crystal; space group; system; method; volume [Å³/atom]
NaBiSn2O6; #123; -; SevenNet-l3i5+D3(BJ) (machine-learned potential); 13.3
gamma-molybdenum monocarbide; #187; biaxially strained by +0.75% in the (0001) plane; mBEEF; 10.3